MoCr$_{5}$ (space group Cmmm, No. 65) by r²SCAN => density 7.38 g/cm³, energy above competing phases 80 meV/atom, cohesive energy 3.76 eV/atom, states at Fermi level 0.19 per eV per atom